| Compound | Method | Calculated least direct gap [eV] |
|---|---|---|
| chalcopyrite BeGeP2 | r2SCAN | 1.54 |